{"formula": "reduced-density amorphous InGaZnO₄ (ρ = 5.53 g cm⁻³)", "case": "Ga atom (bonded to 4 O; 3.76 Å from the defect) at an O vacancy (charge 0; the missing O was bonded to 1 In, 1 Ga and 1 Zn; nearest metals Ga at 1.5 Å, Zn at 1.7 Å, In at 2.1 Å, Ga at 2.8 Å and Ga at 3.3 Å)", "xc": "r2SCAN", "remark": "not checked against measurements; a learned potential made the glass; with the core hole its sign may differ", "Ga 1s XPS binding energy shift (initial-state approximation) referenced to the mean of all Ga sites in the defect-free film [eV]": 0.49, "change in the atom's initial-state Ga 1s binding energy on introducing the defect [eV]": 0.05}
{"formula": "amorphous InGaZnO_x (In/Ga/Zn molar ratio 1/3/2)", "case": "Ga atom (bonded to 4 O; 3.69 Å from the defect) at an O vacancy (charge 0; the missing O was bonded to 2 In and 1 Ga; nearest metals In at 1.6 Å, Ga at 1.9 Å, In at 2.0 Å, Ga at 3.2 Å and Ga at 3.2 Å)", "xc": "r2SCAN", "remark": "not checked against measurements; a learned potential made the glass; with the core hole its sign may differ", "Ga 1s XPS binding energy shift (initial-state approximation) referenced to the mean of all Ga sites in the defect-free film [eV]": 0.03, "change in the atom's initial-state Ga 1s binding energy on introducing the defect [eV]": 0.11}
{"formula": "amorphous Ga₂O₃", "case": "Ga atom (bonded to 4 O; 2.68 Å from the defect) at interstitial H (charge +1; as a hydroxyl; nearest metals Ga at 2.4 Å, Ga at 2.4 Å, Ga at 2.7 Å, Ga at 2.7 Å and Ga at 2.7 Å)", "xc": "r2SCAN", "remark": "not checked against measurements; a learned potential made the glass; without the cell's charged background, about 0.2 eV higher per unit of positive charge; with the core hole its sign may differ", "Ga 1s XPS binding energy shift (initial-state approximation) referenced to the mean of all Ga sites in the defect-free film [eV]": 0.04, "change in the atom's initial-state Ga 1s binding energy on introducing the defect [eV]": 0.10}